compound	case	theory	remark	overall ΔE per removed atom [eV]
β-ZrF4(100) with one added ZrF4 unit	reaction Zr* + 4 F* + 4 Al(CH3)3(g) → Zr(CH3)4(g) + 4 AlF(CH3)2(g) at the added Zr atom (originally bonded to 6 F), 1.54 nm² cell	HSE06-D3(BJ)//r²SCAN+rVV10	r2SCAN+rVV10 missed its lab check on which materials etch	3.00
amorphous Al2O3 with 7.2 F per nm²	reaction Al* + 3 F* + Hacac(g) → Al vacancy + AlF2(acac)(g) + HF(g) at a top Al atom (originally bonded to 2 O and 2 F), 1.11 nm² cell	r²SCAN+rVV10	this method missed its lab check on which materials etch; one patch of a glass that a learned potential made; the surface is metastable, as it has a lower form	2.13
GaF3(01-12) with one added GaF3 unit	reaction Ga* + 3 F* + Hacac(g) → GaF2(acac)(g) + HF(g) at the added Ga atom (originally bonded to 6 F), 2.01 nm² cell	HSE06-D3(BJ)//r²SCAN+rVV10	r2SCAN+rVV10 missed its lab check on which materials etch	1.42
α-AlF₃(11-20) slab	reaction Al* + 3 F* + 2 CH4(g) → Al vacancy + AlF(CH3)2(g) + 2 HF(g) at a top Al atom (originally bonded to 5 F), 1.39 nm^2 surface supercell	r²SCAN+rVV10	this method missed its lab check on which materials etch	8.08
a-HfO₂ surface, F surface density 6.7 nm⁻²	reaction Hf* + 4 F* + NH3(g) → Hf vacancy + HfF4(NH3)(g) at a top Hf atom (originally bonded to 5 F and 1 O), 1.19 nm^2 surface supercell	r²SCAN+rVV10	not checked against measurements; one patch of a glass that a learned potential made; the surface is metastable, as it has a lower form	3.19
ZnO(10-10) (wurtzite, P6_3mc, bare surface)	reaction Zn* + 2 HCl(g) + pyridine(g) → Zn vacancy holding 2 H + ZnCl2(py)(g) (py = pyridine) at a top Zn atom (originally bonded to 3 O), 1.34 nm^2 surface supercell	r²SCAN+rVV10	not checked against measurements	-2.32
HfF₄(100) facet	reaction Hf* + 4 F* + 2 Hacnac(g) → Hf vacancy + HfF2(acnac)2(g) + 2 HF(g) (acnac = 4-iminopent-2-en-2-olate) at a top Hf atom (originally bonded to 6 F), 1.52 nm^2 surface supercell	RPBE//r²SCAN+rVV10	r2SCAN+rVV10 missed its lab check on which materials etch	1.28